Simulation summary

r²SCAN+rVV10 run on ilmenite-type CaSnO3 finished: mass density = 5.18 g/cm^3, formation energy with respect to competing phases = 24 meV/atom, E_coh per atom = 5.40 eV atom⁻¹; vs experimental value: CaSnO3 (perovskite type, Pnma): density 5.572 g/cm³ (X-ray cell volume)
DFT-r2SCAN run on PbCu2SiS4 in No. 154 finished: mass density = 5.10 g/cm^3, formation energy with respect to competing phases = 16 meV/atom, E_coh per atom = 3.96 eV atom⁻¹; vs experimental value: PbCu2SiS4 (α, trigonal): density 5.0664 g/cm³ (calculated from X-ray cell)
DFT-r2SCAN run on CuMg2InS4 in No. 31 finished: mass density = 3.35 g/cm^3, formation energy with respect to competing phases = 28 meV/atom, E_coh per atom = 3.82 eV atom⁻¹
DFT-r2SCAN run on CoRu3Sn in Cm finished: mass density = 11.09 g/cm^3, formation energy with respect to competing phases = 261 meV/atom, E_coh per atom = 5.16 eV atom⁻¹, density of states at the Fermi energy = 0.99 per eV per atom
r²SCAN+rVV10 run on Tl2SiS3 in P-1 finished: mass density = 5.71 g/cm^3, formation energy with respect to competing phases = -11 meV/atom, E_coh per atom = 3.80 eV atom⁻¹; vs experimental value: density 5.62 g/cm³ (triclinic, calculated from lattice parameters, X-ray)
DFT-r2SCAN run on MgZr6Pb in No. 187 finished: mass density = 7.11 g/cm^3, E_coh per atom = 4.94 eV atom⁻¹, density of states at the Fermi energy = 0.45 per eV per atom
r²SCAN+rVV10 run on Sr4CaO5 in No. 87 finished: mass density = 4.79 g/cm^3, formation energy with respect to competing phases = 20 meV/atom, E_coh per atom = 5.49 eV atom⁻¹
DFT-r2SCAN run on Hf4BC3 in Pm-3m, no spin finished: mass density = 12.32 g/cm^3, E_coh per atom = 7.73 eV atom⁻¹, density of states at the Fermi energy = 0.236 per eV per atom
DFT-r2SCAN run on MnFeCoNi in F-43m finished: mass density = 7.95 g/cm^3, formation energy with respect to competing phases = 60 meV/atom, E_coh per atom = 4.51 eV atom⁻¹, density of states at the Fermi energy = 0.55 per eV per atom
DFT-HSE06 run on Ba7SrNb4V4O24 in I-42m finished: mass density = 6.39 g/cm^3, formation energy with respect to competing phases = 1 meV/atom
r²SCANh run on Sr16Y7Bi8RhO48 in No. 2 finished: mass density = 6.52 g/cm^3, formation energy with respect to competing phases = 8 meV/atom
r²SCAN+rVV10 run on Hg2CdSe3 in No. 9 finished: mass density = 7.21 g/cm^3, formation energy with respect to competing phases = 20 meV/atom, E_coh per atom = 2.21 eV atom⁻¹